DFT results

According to DFT-PBE, the (100) BCT-zinc monoxide surface (thickness t = 8.4 Å) has a VBM depth below vacuum of 5.63 eV. Experiment gives ZnO (P63mc) an ionisation energy of 8 eV (approximate).

At the rev-vdW-DF2 level, an ultrathin sheet of MoWS3Se (Cm, monoclinic) (1-layer) (remark: doubtful) shows a VBM depth below vacuum of 6.06 eV.